At the transition-state theory on RPBE//r2SCAN+rVV10 level, the reaction O-AlCl2* + H2O2 → O-AlCl(OOH)* + HCl (co-reactant's ligand exchange; following O-H* + AlCl3 → O-AlCl2* + HCl; the grafted Al is bonded to one O and one OH of the surface) on hydroxylated α-cristobalite SiO$_2$(101) (single silanols, 4.9 OH/nm²) (simulation box cross-sectional area: 1.63 nm2) (remark: r2SCAN+rVV10 missed its lab check on barriers; a higher saddle may lie on the way) shows a log10 of the number of barrier crossings per second per free site from the gas at 1 Torr and 200 °C of -8.3, a log10 of the number of barrier crossings per second per free site from the gas at 1 Torr and 300 °C of -6.6, a log10 of the number of barrier crossings per second per free site from the gas at 1 Torr and 400 °C of -5.4, a log10 of the rate constant (s⁻¹) for reaction from the adsorbed state at 100 °C of -4.7, a log10 of the rate constant (s⁻¹) for reaction from the adsorbed state at 200 °C of -1.1 and a log10 of the rate constant (s⁻¹) for reaction from the adsorbed state at 300 °C of 1.3.